DFT results

We ran DFT (r2SCAN) on P21/c monoclinic ZrO2 with cation-site Sc (12.5%) and anion-site F (6.25%) (0 GPa, Zr28Sc4O60F4 quasirandom supercell, single configuration) (remark: not checked against measurements) and found that its energy relative to the polar Pca21 phase is -47.8 meV per formula unit.
When the reaction RhF6(g) + Al(CH3)3(g) + 3 H2(g) → RhAl(s) + 3 CH3(g) + 6 HF(g) is calculated with ωB97M(2) with measured sublimation enthalpies and rev-vdW-DF2's formation energy of the solid (remark: the same calculation in ωB97M-V missed its lab check), the reaction enthalpy at 298 K is -6.60 eV.
We ran r2SCAN+rVV10 on a free-standing (001) film of 4 cation layers cut from polar orthorhombic (Pca21) ZrO2 (polar axis c, with 1 × (F⁻ added on the positive face and O replaced by F on the negative face) per 27 Å² cell) (remark: not checked against measurements) and found that its change from the bulk in the spacing between cation layers 1 and 2 (counted from the polarization's positive face) is -5.5 %, its change from the bulk in the spacing between cation layers 2 and 3 (counted from the polarization's positive face) is -0.1 % and its change from the bulk in the spacing between cation layers 3 and 4 (counted from the polarization's positive face) is -1.5 %.
We ran DFT (r2SCAN) on an O atom (bonded to 2 In, 1 Ga and 1 Zn; 3.11 Å from the defect) at an O vacancy (charge +2; the missing O was bonded to 3 In and 1 Zn; nearest metals In at 2.1 Å, In at 2.4 Å, Zn at 2.5 Å, In at 2.8 Å and Zn at 3.1 Å) in non-crystalline In–Ga–Zn oxide with [In]:[Ga]:[Zn] = 2:1:1 (remark: not checked against measurements; a learned potential made the glass; includes a lasting rearrangement of the glass; without the cell's charged background, about 0.2 eV higher per unit of positive charge; with the core hole its sign may differ) and found that its initial-state O 1s binding-energy shift (relative to its element's mean in the defect-free film) is 0.40 eV and its initial-state O 1s binding-energy shift (relative to the same atom without the defect) is 0.20 eV.
We ran HSE06 on r2SCAN geometries on an In atom (neighbours O at 2.10, 2.10, 2.11, 2.19 and 2.20 Å; nearest metal In at 3.15 Å; 2.34 Å from the defect) at an O vacancy (charge +1; the missing O was bonded to 1 In, 2 Ga and 1 Zn; nearest metals Ga at 1.9 Å, Ga at 2.1 Å, In at 2.3 Å, Zn at 2.5 Å and Ga at 2.9 Å) in amorphous InGaZnO4 with a low mass density of 4.75 g cm⁻³ (remark: not checked against measurements; a learned potential made the glass; this method's Ga and In couplings were 30 to 70% too small in two measured radicals; the isotropic part lacks core polarization; this form is never the stable one in HSE06) and found that its isotropic ¹¹⁵In hyperfine coupling is 202 MHz, its principal ¹¹⁵In hyperfine value (smallest in size) is 196 MHz, its principal ¹¹⁵In hyperfine value (middle in size) is 197 MHz and its principal ¹¹⁵In hyperfine value (largest in size) is 213 MHz.
When one Sb atom on a free-standing trigonal-prismatic (1H) MoSe2 monolayer with two adjacent Se top-bottom pairs missing is calculated with r2SCAN+rVV10 (remark: not checked against measurements; leaving the opening costs more), the barrier to pass through the sheet from where it lands is 1.36 eV.
When wurtzite AlN alloyed with In at 41.7% of the cation sites (0 GPa, Al28In20N48 quasirandom supercell, single configuration, one polar domain) is calculated with hybrid DFT (HSE06) (remark: the same calculation in r2SCAN+rVV10 missed its lab check), the piezoelectric constant d33 is 5.6 pm/V, the piezoelectric constant d31 is -2.6 pm/V, the piezoelectric constant d15 is -4.5 pm/V and the piezoelectric constant d33,f of a clamped film (along c) is 3.91 pm/V.
When wurtzite AlN alloyed with In at 8.33% of the cation sites ((0001) growth plane, -2% biaxial strain, disorder represented by a single quasi-random Al44In4N48 supercell) is calculated with DFT-PBEsol (remark: the same calculation in r2SCAN+rVV10 missed its lab check), the electromechanical coupling kt² is 3.7 %.
We ran rev-vdW-DF2 on r2SCAN+rVV10 geometries on the reaction La-O + H2O → La-OH + H-O of one molecule with one La-O bond in La2Si2O7 (amorphous) (at a representative 2.64 Å La–O bond, with the attacked La coordinated by 8 O, and the leaving O by 1 Si and 3 La at 94°, 98° and 113° to that bond) (remark: barely checked against measurements; a learned potential made the glass; other bonds change too; probably about 0.2 eV too low, to judge by coupled cluster on molecules; the search is unsure in glasses with a metal; the attacked bond doesn't fully break; a higher saddle may lie on the way) and found that its transition-state energy (relative to the free gas and the empty glass) is 0.47 eV and its activation barrier (from the molecule's lowest state beside the bond) is 1.25 eV.
We ran rev-vdW-DF2 on 6-atom Mo cluster on α-SiO2(101) (cristobalite) with a surface F density of 4.9 nm⁻² (not reacted with the substrate) (remark: the same calculation in r2SCAN+rVV10 missed its lab check; rests on an intact structure that is metastable against reacting with the surface; the flat form isn't level) and found that its energy of the heaped or upright form less the flat-lying form is -2.95 eV.
We ran optB88-vdW//rev-vdW-DF2 on the reaction CH3NHCCH2* → CH2CNHCH2* + H* on Co(0001) (remark: not checked against measurements) and found that its reaction energy (each species adsorbed separately) is 0.12 eV.
We ran r2SCAN+rVV10 on amorphous SiOCN with 11% H (remark: the glass is a bond-switching model) and found that its computed gap with tail states is 4.66 eV.
When the gas-phase dissociative electron attachment e⁻ + HfCl3(StBu) → HfCl2(StBu) + Cl⁻ is calculated with ωB97M-V//ωB97X-D3(BJ) (remark: not checked against measurements), the thermochemical threshold energy at 0 K is 1.73 eV.
We ran PBEsol + Landauer transport on Co substituting for Ni at the Σ3 (112)[1-10] symmetric tilt grain boundary in CsCl-type NiAl (4.98 solutes per nm² of boundary) (remark: the same calculation in r2SCAN missed its lab check on pure metals' clean boundaries; the solute hardly binds there; the solute's site lies off the boundary plane; what a magnetic solute adds depends strongly on the functional; the functionals differ on the solute's moment; may not be converged; its magnetic state is unsure) and found that its specific resistance of one spin channel alone (spin up) is 0.931 fΩ m² and its specific resistance of one spin channel alone (spin down) is 0.931 fΩ m².
When AlN(10-10), with one F on each top Al and one H on each top N, after replacing 4.3 N per nm² by 3 F each (0.93 nm² cell) is calculated with r2SCAN+rVV10 (remark: a rebuilt layer, which a real surface needn't reach; from a provisional projection), the mean ICOHP of the intact back bonds to N before the modification (lifted surface Al bonded to 2 F of the added atoms) is -5.60 eV and the mean ICOHP of the intact back bonds to N after the modification (lifted surface Al bonded to 2 F of the added atoms) is -4.84 eV.
We ran transition-state theory on r2SCAN+rVV10 on the reaction Ru(EtCp)(NC4H4) → C11H12NRu* + H* (by C-H scission; Ru(EtCp)(NC4H4) = (ethylcyclopentadienyl)(pyrrolyl)ruthenium) on clean Cu(111) (lateral cell area 0.88 nm², under 10 Pa of gas) (remark: this method missed its lab check on sticking probabilities; a lower, reacted state exists; crowded by its periodic images; with estimated vibrations) and found that its Arrhenius activation energy of the reaction from the adsorbed state (250 °C) is 1.38 eV, its log10 of the prefactor of the reaction from the adsorbed state in s⁻¹ (250 °C) is 13.7, its log10 of the rate constant of the reaction from the adsorbed state in s⁻¹ (250 °C) is 0.5, its log10 of the reverse rate constant in s⁻¹ (250 °C) is 0.4 and its log10 of the reaction probability per collision (250 °C) is -3.0.
When an O atom (neighbours In at 2.00 Å (which has 5 O), In at 2.04 Å (5 O), In at 2.09 Å (6 O); 2.96 Å from the defect) at an O vacancy (charge +1; the missing O was bonded to 3 In and 1 Zn; nearest metals Zn at 1.8 Å, In at 2.2 Å, In at 2.3 Å, In at 2.5 Å and In at 3.6 Å) in non-crystalline In–Ga–Zn oxide with [In]:[Ga]:[Zn] = 5:1:3 is calculated with DFT (r2SCAN) (remark: a learned potential made the glass; it may ionize in a larger cell; this form is never the stable one in HSE06), the net s spin on the atom (in its PAW sphere) is 0.004 electrons and the net p spin on the atom (in its PAW sphere) is 0.042 electrons.
We ran PBEsol + dilute-defect thermodynamics on a vacant aluminum site in cubic Al2La [Fd-3m, No. 227] (remark: not checked against measurements) and found that its effective formation energy at low temperature (stoichiometric crystal) is 1.48 eV.
We ran r2SCAN with spin–orbit coupling + Boltzmann transport with a constant relaxation time on Sc4Rh7Ge6 [Im-3m] (r2SCAN structure) (remark: the same calculation in r2SCAN missed its lab check on Hall coefficients for a constant mean free path) and found that its ordinary weak-field Hall coefficient at 295 K (negative if electron-like) is 0.692 ×10⁻¹⁰ m³/C.
When one C atom captured by the Co monovacancy in cubic CoAl [Pm-3m, No. 221] (C neighbouring 1 Co and 4 Al, vacancy creation included, C dissolved from diamond, Co removed to its elemental phase) is calculated with RPBE on rescaled r2SCAN geometries (remark: not checked against measurements; run without spin, though r2SCAN would give the crystal moments), the solution energy (without zero-point energy) is 3.98 eV.
When wurtzite ZnO alloyed with Cd at 50% of the cation sites (zero external stress, single Zn24Cd24O48 SQS cell, concerted ferroelectric switching via layered hexagonal geometry) is calculated with r2SCAN+rVV10 (remark: this method missed its lab check; real films switch at far lower fields), the intrinsic coercive field from the path's steepest slope (forward) is 10.0 MV/cm and the intrinsic coercive field from the path's steepest slope (backward) is 9.8 MV/cm.
When the Σ19 (532)[-111] symmetric tilt grain boundary in L12 Al3Sc is calculated with r2SCAN + Landauer transport (remark: this method missed its lab check on pure metals' clean boundaries), the specific resistance is 2.43 fΩ m², the mean electron reflection probability is 57.8 % and the Landauer conductance per area is 0.2381 ×10¹⁵ S/m².
When polar orthorhombic (Pca21) ZrO2 with Al on 6.25% of the cation sites and Ta on 6.25% of the cation sites (single-domain (001) epitaxial film at 0% in-plane biaxial strain, single Zr28Al2Ta2O64 SQS, 1 ∥ long axis, 3 ∥ polarization defined relative to the fluorite phase) is calculated with r2SCAN+rVV10 (remark: not checked against measurements), the elastic constant C44 is 83 GPa, the elastic constant C55 is 71 GPa and the elastic constant C66 is 112 GPa.
When the reaction [CH3O3S]* + Ru(tmm)(CO)3 → [CH3O3S]Ru(tmm)(CO)2* + CO (Ru(tmm)(CO)3 = tricarbonyl(trimethylenemethane)ruthenium) at a full inhibitor layer of methanesulfonic acid (bound by MeSO3H → CH3SO3* + ½ H2; 5.7 per nm²) on clean Ru(0001) (slab cell with a surface area of 1.57 nm²) is calculated with r2SCAN+rVV10 (remark: not checked against measurements; an unconfirmed saddle), the transition-state energy (relative to the separated reactants) is 1.20 eV and the activation barrier (from the adsorbed state) is 1.61 eV.
We ran ωB97M-V//ωB97X-D3(BJ) on gaseous Ru(CO)3(NCMe) (name: (acetonitrile)tricarbonylruthenium) (remark: not checked against measurements; far from the other functionals) and found that its adiabatic ionization energy is 6.21 eV.
We ran B2GP-PLYP-D3(BJ)//ωB97X-D3(BJ) on the gas-phase dissociative ionization e⁻ + PH2(vinyl) → PH2⁺ + C2H3 + 2 e⁻ (remark: not checked against measurements) and found that its thermochemical threshold energy at 0 K is 13.19 eV.
We ran r2SCAN with HSE06 band edges on As on O's site in rutile SnO2 [P42/mnm] (in the growth that favours it most, with chemical potentials relative to the elements of -0.01 eV for As and -2.73 eV for O) (remark: not checked against measurements) and found that its formation energy with Fermi level at valence band top (charge -1) is 7.76 eV.
When a 2-atom Ti cluster on bare TiN(111), ending in Ti (best structure from the search, no reaction with the substrate) is calculated with RPBE (remark: the same calculation in r2SCAN+rVV10 missed its lab check; the program warned about an electronic state; the slab's magnetism may be an artefact), the binding energy per atom against isolated adatoms (positive if bound) is 0.06 eV, the energy to detach one atom as an isolated adatom is 0.11 eV, the energy per atom relative to the bulk metal is 0.56 eV and the binding energy per atom against free atoms (positive if bound) is 4.25 eV.
We ran transition-state theory on ωB97M(2)//PBE0-D3(BJ) on the gas-phase reaction AlH2(SiH3) → AlH + SiH4 (remark: not checked against measurements) and found that its log10 of the high-pressure rate constant in s⁻¹ (200 °C) is -8.2, its log10 of the high-pressure rate constant in s⁻¹ (300 °C) is -4.7 and its log10 of the high-pressure rate constant in s⁻¹ (400 °C) is -2.1.
When the initial uptake of tetrakis(dimethylamido)zirconium after the inhibitor bis(dimethylamino)dimethylsilane (100 Pa; a full layer wherever it stays) on bare Cu(111) versus amorphous SiO2 with 4.1 OH per nm² (precursor at 10 Pa) is calculated with transition-state theory on optB88-vdW//r2SCAN+rVV10 (no better than guessing on published processes) (remark: r2SCAN+rVV10 missed its lab check on sticking probabilities; first steps on ideal surfaces, not a film's selectivity; one patch of a glass that a learned potential made; the slab has a lower form; this approach missed its lab check on selectivity; uptake on Cu(111) may be too high; uptake on SiO2 may be too high), the log10 of the uptake rate on Cu(111) over that on SiO2 (150 °C) is 5.3, the log10 of the uptake rate on Cu(111) over that on SiO2 (250 °C) is 5.9 and the log10 of the uptake rate on Cu(111) over that on SiO2 (350 °C) is 5.6.
When CH3N(CH)CH2* dissociation to CH3NCH2* + CH* on RuAl(100)-Al is calculated with rev-vdW-DF2, the C-N distance in the transition state (breaking bond) is 2.36 Å, the magnitude of the transition state's imaginary frequency (rigid slab) is 246 cm-1, the net Bader charge on the adsorbate in the transition state is -2.62 e and the zero-point correction to the forward barrier is -0.11 eV.
We ran r2SCAN-D4//ωB97X-D3(BJ) on the gas-phase ion-pair formation e⁻ + allyl → CH2=C=CH2⁺ + H⁻ + e⁻ (parent molecule: allyl radical) (remark: not checked against measurements) and found that its thermochemical threshold energy at 0 K is 11.19 eV.